Calculated properties

Within r2SCAN+rVV10, Ag2ZnAlSe4 (space group I-4) is found to have a field gradient Vzz (Zn) of -0.21 ×10²¹ V/m², a field gradient's asymmetry (Zn) of 0.00, a quadrupole coupling size (Zn) of 0.630 MHz, a highest NQR line (Zn) of 0.189 MHz, a field gradient Vzz (Al) of 0.12 ×10²¹ V/m² and a field gradient's asymmetry (Al) of 0.00.
Ga₂AuSc₅ (space group I4/mcm) was studied in r2SCAN meta-GGA, where its field gradient Vzz (Ga) equals 3.90 ×10²¹ V/m², its field gradient's asymmetry (Ga) equals 0.77, its quadrupole coupling size (Ga) equals 16.1 MHz and its highest NQR line (Ga) equals 8.81 MHz.
chalcopyrite zinc silicon phosphide was studied in r2SCAN meta-GGA, where its field gradient Vzz (Zn) equals 1.27 ×10²¹ V/m², its field gradient's asymmetry (Zn) equals 0.00, its quadrupole coupling size (Zn) equals 3.74 MHz, its highest NQR line (Zn) equals 1.12 MHz, its field gradient Vzz (Si) equals -0.062 ×10²¹ V/m² and its field gradient's asymmetry (Si) equals 0.00.
RhV₂Ge (space group P2₁/m) was studied in r2SCAN meta-GGA, where its field gradient Vzz (Rh) equals -5.59 ×10²¹ V/m², its field gradient's asymmetry (Rh) equals 0.32, its field gradient Vzz (Ge) equals 2.66 ×10²¹ V/m², its field gradient's asymmetry (Ge) equals 0.14, its quadrupole coupling size (Ge) equals 12.6 MHz and its highest NQR line (Ge) equals 2.09 MHz.
indium bismuthide (space group P6₃/m) was studied in r2SCAN+rVV10, where its field gradient Vzz (In) equals 7.74 ×10²¹ V/m², its field gradient's asymmetry (In) equals 0.21, its quadrupole coupling size (In) equals 145 MHz, its highest NQR line (In) equals 24.0 MHz, its field gradient Vzz (Bi) equals 6.62 ×10²¹ V/m² and its field gradient's asymmetry (Bi) equals 0.79.
TiI3Br (space group P21/m) was studied in r2SCAN+rVV10, where its field gradient Vzz (Ti) equals -0.71 ×10²¹ V/m², its field gradient's asymmetry (Ti) equals 0.34, its quadrupole coupling size (Ti) equals 4.22 MHz, its highest NQR line (Ti) equals 0.893 MHz, its field gradient Vzz (Br) equals 11.3 ×10²¹ V/m² and its field gradient's asymmetry (Br) equals 0.04.
Within r2SCAN meta-GGA, CuPt₆Mg (space group Fm3̄m) is found to have a field gradient Vzz (Mg) of 0.00 ×10²¹ V/m² and a field gradient Vzz (Cu) of 0.00 ×10²¹ V/m².
CuCs₅PoO₂ (space group P4/mmm) was studied in r2SCAN+rVV10, where its field gradient Vzz (O) equals 5.70 ×10²¹ V/m², its field gradient's asymmetry (O) equals 0.00, its quadrupole coupling size (O) equals 3.53 MHz and its highest NQR line (O) equals 1.06 MHz.
Within r2SCAN meta-GGA, RhZrSi (space group Pnma) is found to have a field gradient Vzz (Si) of 0.54 ×10²¹ V/m² and a field gradient's asymmetry (Si) of 0.50.
MgFeVP₄O₁₄ (space group P1) was studied in r2SCAN+U, where its field gradient Vzz (Mg) equals -2.25 ×10²¹ V/m², its field gradient's asymmetry (Mg) equals 0.08, its quadrupole coupling size (Mg) equals 10.8 MHz, its highest NQR line (Mg) equals 3.24 MHz, its field gradient Vzz (Fe) equals -5.83 ×10²¹ V/m² and its field gradient's asymmetry (Fe) equals 1.
Within r2SCAN meta-GGA, Sc3Zr2Sb3 (space group P63/mcm) is found to have a field gradient Vzz (Sc) of -2.11 ×10²¹ V/m², a field gradient's asymmetry (Sc) of 0.24, a quadrupole coupling size (Sc) of 11.2 MHz, a highest NQR line (Sc) of 2.40 MHz, a field gradient Vzz (Zr) of -0.63 ×10²¹ V/m² and a field gradient's asymmetry (Zr) of 0.00.
AlMg₂AgTe₄ (space group I4̄2m) was studied in r2SCAN+rVV10, where its field gradient Vzz (Al) equals -0.054 ×10²¹ V/m², its field gradient's asymmetry (Al) equals 0.00, its quadrupole coupling size (Al) equals 0.192 MHz, its highest NQR line (Al) equals 0.058 MHz, its field gradient Vzz (Te) equals 18.6 ×10²¹ V/m² and its field gradient's asymmetry (Te) equals 0.05.
Within r2SCAN meta-GGA, Pt₉CrZr₂ (space group P4/mmm) is found to have a field gradient Vzz (Zr) of -0.44 ×10²¹ V/m², a field gradient's asymmetry (Zr) of 0.00, a quadrupole coupling size (Zr) of 1.87 MHz and a highest NQR line (Zr) of 0.561 MHz.
BiZrSbO6 (space group P-31c) was studied in r2SCAN meta-GGA, where its field gradient Vzz (O) equals 7.71 ×10²¹ V/m², its field gradient's asymmetry (O) equals 0.56, its quadrupole coupling size (O) equals 4.77 MHz and its highest NQR line (O) equals 1.36 MHz.
Within r2SCAN+rVV10, Ra3ThTe7 (space group Imm2) is found to have a field gradient Vzz (Th) of -8.26 ×10²¹ V/m², a field gradient's asymmetry (Th) of 0.19, a quadrupole coupling size (Th) of 621 MHz and a highest NQR line (Th) of 185 MHz.
AlFeF₆ (space group R3̄) was studied in r2SCAN+U, where its field gradient Vzz (F) equals 11.2 ×10²¹ V/m² and its field gradient's asymmetry (F) equals 0.17.